Computed values

| crystal | symmetry | case | functional | remark | result | measured |
|---|---|---|---|---|---|---|
| V_Ru in a-Ru50Zr50 | - | mean over sites | RPBE on r²SCAN geometries | not checked against measurements; a learned potential made the glass; sites were chosen for an easy hop of the host's atom | migration barrier for a neighbouring Ru atom jumping into the vacancy 0.94 eV | - |
| formation of [Fe(NH2OH)2(H2O)4]²⁺ from [Fe(NH2OH)(H2O)5]²⁺ and NH2OH in aqueous solution with release of H2O | - | ligand, in any protonation state: hydroxylamine | PBE0-D3(BJ)/SMD//B3LYP-D4 with 12 explicit outer waters | the same calculation in ωB97M-V/SMD missed its lab check; the method's mean absolute error on like measurements is 2.2 log units | common logarithm of the equilibrium binding constant at 25 °C -0.4 | - |
| Ru-capped CsCl-type RuAl(110) (thin melt-quenched cap) | - | layer of 32 atoms per nm², mean of 2 samples, 101 Å² surface cell | r²SCAN | a learned potential made the layer | avg. Al-Ru bond length, deposit–substrate 2.81 angstrom; average length of the Ru–Ru bonds joining the added atoms to the substrate 2.82 angstrom | - |
| aluminum(331) slab | #225 | unreconstructed, vicinal to (111) | LDA on rescaled PBEsol geometries | not checked against measurements | E_vac − EF 4.18 eV | Al (Fm-3m): work function = 4.28 eV (clean metal electrode) |
| Ge:ZrO2 in the antipolar Pbca phase, 12.5 cation% Ge | - | stress-free, one quasi-random Zr28Ge4O64 cell | r²SCAN+rVV10 | not checked against measurements | smallest pseudocubic lattice constant 5.020 angstrom; intermediate edge length of the pseudocubic cell 5.072 angstrom; longest pseudocubic axis 5.212 angstrom | - |
| cyclo[C(CH2CH3)(SiI2)CHCHCHCH](ads) → cyclo[C(CH2CH3)(SiI)CHCHCHCH](ads) + I(ads) over Si-terminated NiSi2 (111) | - | - | optB88-vdW//rev-vdW-DF2 | not checked against measurements | reaction energy at infinite separation of the adsorbed species -0.54 eV | - |
| the reactant complex of the gas-phase addition WOF4 + SiH2Cl2 → W(SiH2ClO)ClF4 | - | singlet | PBE0-D3(BJ)//ωB97X-D3(BJ) | not checked against measurements | relative enthalpy ΔH at 298 K (isolated reactants taken as zero) -24.5 kJ mol⁻¹ | - |
| TiRh3 | #221 | - | RPBE | - | unit-cell parameter a 3.874 angstrom | a = 3.821 Å (AuCu3 type) |
| β-Si3N4(0001) surface with 6.0 NH2 and 6.0 NH groups per nm² | - | surface N atom (bonded to H and Si, and to Si of the adsorbate; donating an H bond to N; level with the adsorbate-free surface's top heavy atom) beside the adsorbed product of the step N-H* + N-SiH3* → (N)2SiH2* + H2 (earlier: SiH3(NiPr2) binds at N-H and loses NiPr2 as HNiPr2), coverage 0.67 per nm² | HSE06 ΔSCF on r²SCAN+rVV10 geometries | its lab check passed, but had no case like this; the product may have lower forms | EB(N 1s) (adsorbate-free surface E_vac = 0, calibrated to one experimental line) 401.16 eV; N 1s relative binding energy (substrate line set to zero) 0.72 eV | - |
| missing O atom near the interface of amorphous Al2O3 with amorphous In3GaZn2O8 | - | 0.1 Å into the amorphous In3GaZn2O8 from interface 1, at a site bonded to 1 Al + 1 Ga + 1 In | TASK | one site in one model; a lower structure may be missing; the same calculation in HSE06 missed its lab check | spacing of the (q/q−1) and (q+1/q) charge transition levels, U_eff = ε(q/q−1) − ε(q+1/q), at q = +1 -1.33 eV | - |
| zinc selenide | #216 | antiphase domain boundary on (110), after sliding sideways from the ideal structure, with 10×10²⁰ free electrons per cm³ | LDA on r²SCAN geometries | not checked against measurements | planar fault energy 824 mJ/m² | - |
| SiHCl2 adsorbed on Mo(110) | - | - | rev-vdW-DF2 | this method missed its lab check; some starts fell apart, so it may be short-lived | E_f [HCl(g)/SiH4(g)/H2(g) reference] -3.74 eV | - |